Calculated properties

| formula | case | method | remark | initial-state Ga 1s binding-energy shift (relative to its element's mean in the defect-free film) [eV] | initial-state Ga 1s binding-energy shift (relative to the same atom without the defect) [eV] |
|---|---|---|---|---|---|
| melt-quenched amorphous InGaZnO<sub>4</sub> (quench rate 3 K/ps) | Ga atom (neighbours O at 1.88, 1.90, 1.92, 2.06 and 2.19 Å; nearest metal In at 2.95 Å; 3.43 Å from the defect) at an O vacancy (charge +2; the missing O was bonded to 2 In and 2 Ga; nearest metals Ga at 2.0 Å, Ga at 2.3 Å, In at 2.5 Å, In at 2.5 Å and Ga at 3.0 Å) | DFT (r2SCAN) | not checked against measurements; a learned potential made the glass; without the cell's charged background, about 0.2 eV higher per unit of positive charge; with the core hole its sign may differ | 0.77 | 0.49 |